Computed values

Cu(111) (clean surface), reaction [C6H5S]* + HfCp(NMe2)3 → NMe2* + [C6H5S]Hf(C5H5)(NMe2)2 (HfCp(NMe2)3 = (cyclopentadienyl)tris(dimethylamido)hafnium) at a full inhibitor layer of benzenethiol (bound by PhSH → C6H5S* + ½ H2; 5.4 per nm²), 1.48 nm² cell, gas at 10 Pa by transition-state theory on optB88-vdW//r2SCAN+rVV10 (remark: not checked against measurements; a surface atom is drawn up, over an unknown barrier; with estimated vibrations) → Arrhenius desorption energy E$_{des}$ of the gaseous product, T = 250 °C 1.94 eV, log10(k$_{des}$/s⁻¹) of the gaseous product at 250 °C -0.5
methylated a-SiO$_{2}$ (SiOCH model) with 2.8 Si-CH$_{3}$ and 1.4 OH per nm², reaction OH* + AcOH → OAc* + H2O (AcOH = acetic acid), 1.45 nm² cell, gas at 10 Pa by transition-state theory on r2SCAN+rVV10 (remark: not checked against measurements; a lower, reacted state exists; one patch of a glass that a learned potential made; the slab may have a lower form) → Arrhenius desorption energy E$_{des}$ of the gaseous product, T = 250 °C 0.28 eV, log10 A (s⁻¹) for desorption of the gaseous product at 250 °C 15.1, log10(k$_{des}$/s⁻¹) of the gaseous product at 250 °C 12.3
a-TiO$_{2}$ with a surface OH coverage of 4.1 per nm², reaction C4H12NOSi* + H2O → C4H13NOSi + OH* at a full inhibitor layer of bis(dimethylamino)dimethylsilane (bound by SiMe2(NMe2)2 + H* → SiC4H12N* + C2H7N; 2.0 per nm²), 1.46 nm² cell, gas at 10 Pa by transition-state theory on HSE06-D3(BJ)//r2SCAN+rVV10 (remark: r2SCAN+rVV10 missed its lab check on layers' densities and losses; one patch of a glass that a learned potential made) → Arrhenius desorption energy E$_{des}$ of the gaseous product, T = 250 °C 1.49 eV, log10(k$_{des}$/s⁻¹) of the gaseous product at 250 °C 6.2
Mo(110) (clean surface), reaction C2H5S* + H2 → C2H6S + H* at a full inhibitor layer of diethyl sulfide (bound by Et2S → C2H5S* + C2H5*; 2.6 per nm²), 1.54 nm² cell, gas at 10 Pa by transition-state theory on rev-vdW-DF2//r2SCAN+rVV10 (remark: r2SCAN+rVV10 missed its lab check on layers' densities and losses; the reference surface relaxed to a lower form) → Arrhenius desorption energy E$_{des}$ of the gaseous product, T = 250 °C 1.34 eV, log10(k$_{des}$/s⁻¹) of the gaseous product at 250 °C 5.1
OH-terminated wurtzite ZnO(0001) with a bridging hydroxyl density of 5.6 nm⁻², reaction OH* + BuSH → SBu* + H2O (BuSH = butanethiol), 1.08 nm² cell, gas at 10 Pa by transition-state theory on HSE06-D3(BJ)//r2SCAN+rVV10 (remark: not checked against measurements; an upper limit; the polar slab has an unscreened field; with estimated vibrations) → Arrhenius desorption energy E$_{des}$ of the gaseous product, T = 250 °C 1.08 eV, log10(k$_{des}$/s⁻¹) of the gaseous product at 250 °C 5.4
amorphous Si2N2O with 1.7 NH2, 3.4 OH and 3.4 NH per nm², reaction N-H* + GeCl4 → N-GeCl3* + HCl, 1.18 nm² cell, gas at 10 Pa by transition-state theory on r2SCAN+rVV10 (remark: not checked against measurements; its edge-sharing tetrahedra may be unusually reactive; one patch of a glass that a learned potential made; the slab has a lower form) → Arrhenius desorption energy E$_{des}$ of the gaseous product, T = 250 °C 0.34 eV, log10 A (s⁻¹) for desorption of the gaseous product at 250 °C 15.1, log10(k$_{des}$/s⁻¹) of the gaseous product at 250 °C 11.8
a-Al$_{2}$O$_{3}$ with a surface OH coverage of 7.2 per nm², reaction Mo(CO)6 → Mo(CO)5* + CO at a full inhibitor layer of butylamine (bound by BuNH2 + OH* → C4H10N* + H2O; 3.6 per nm²), less one molecule per cell,, 1.11 nm² cell, gas at 10 Pa by transition-state theory on optB88-vdW//r2SCAN+rVV10 (remark: not checked against measurements; one patch of a glass that a learned potential made; the separated products may be too high; the slab has a lower form; with estimated vibrations) → Arrhenius desorption energy E$_{des}$ of the gaseous product, T = 250 °C 0.36 eV, log10(k$_{des}$/s⁻¹) of the gaseous product at 250 °C 12.2
a-Si$_{3}$N$_{4}$ with 4.3 NH$_{2}$/nm² and 4.3 NH/nm², reaction N-H* + Ru(EtCp)2 → N-Ru(EtCp)* + EtCpH (Ru(EtCp)2 = bis(ethylcyclopentadienyl)ruthenium) at a full inhibitor layer of HCOOH (bound by HCOOH + NH2* → CHO2* + NH3; 4.3 per nm²), less one molecule per cell,, 1.16 nm² cell, gas at 10 Pa by transition-state theory on optB88-vdW//r2SCAN+rVV10 (remark: not checked against measurements; its edge-sharing tetrahedra may be unusually reactive; one patch of a glass that a learned potential made; the separated products may be too high; the slab has a lower form; with estimated vibrations) → Arrhenius desorption energy E$_{des}$ of the gaseous product, T = 250 °C 1.36 eV, log10(k$_{des}$/s⁻¹) of the gaseous product at 250 °C 5.3